{"compound": "IrPtGeSi", "space_group": "Pmn21", "method": "PET-OMat-S (machine-learned potential)", "bulk modulus B [GPa]": 180}
{"compound": "scandium arsenide Sc2As", "space_group": "P4/nmm, no. 129", "method": "MACE-MPA-0 (machine-learned potential)", "bulk modulus B [GPa]": 85}
{"compound": "MgBeZn4Se2Te4", "space_group": "Cm, no. 8", "method": "PET-OMAD-S+D3(BJ) (machine-learned potential)", "bulk modulus B [GPa]": 55}
{"compound": "BeCdSn2P4", "space_group": "I-4", "method": "DFT-PBEsol", "bulk modulus B [GPa]": 71}